{"compound": "a Si vacancy near the interface of nitrided SiO2 on the polar faces of 4H-SiC", "system": "5.8 Å into the 4H-SiC from interface 1, the Si face, (0001), of 4H-SiC against nitrided SiO2, at a site bonded to 4 C", "method": "HISS", "remark": "one site in one model; one charge is only metastable; the same calculation in HSE06 missed its lab check", "defect level (-2/-3) above E_V of 4H-SiC [eV]": 3.77}